Computed values

rev-vdW-DF2 run on reaction Ru(EtCp)* + H* → Ru* + EtCpH* on Ru(0001), EtCpH: 1-ethylcyclopentadiene (remark: this method missed its lab check; the saddle has no imaginary mode on a rigid slab; the saddle is only one stage's, and another may be higher; DFT didn't follow the whole path) finished: energy barrier measured from the isolated adsorbed reactants = 1.62 eV
rev-vdW-DF2 run on step NH₃* + Cl* → NH₂* + HCl* on Mo(110) with a preadsorbed Cl coverage of 8.9 nm⁻², surface cell area 1.12 nm² (remark: this method missed its lab check on clean surfaces' barriers; the layer rearranges into a higher form than its reference, and a lower one may exist; the barrier may be too high, as the path starts above the reactants' lowest state) finished: energy barrier measured from the isolated adsorbed reactants = 1.13 eV
rev-vdW-DF2 run on elementary step RhCl(PF₃)₂* + Si* → Rh(PF₃)₂* + SiCl* on Rh(111) (remark: this method missed its lab check; the saddle is only one stage's, and another may be higher; DFT didn't follow the whole path) finished: energy barrier measured from the isolated adsorbed reactants = 0.27 eV
r²SCAN+rVV10//rev-vdW-DF2 run on IrF₆_ads + AlH₃_ads → IrF₅_ads + AlH₃F_ads over Ir(111) (remark: the same calculation in rev-vdW-DF2 missed its lab check; a bond is so stretched that an adsorbate may be little more than its pieces; the barrier may be far too high, as the path may not begin at the reactant's lowest pose) finished: energy barrier measured from the isolated adsorbed reactants = 0.37 eV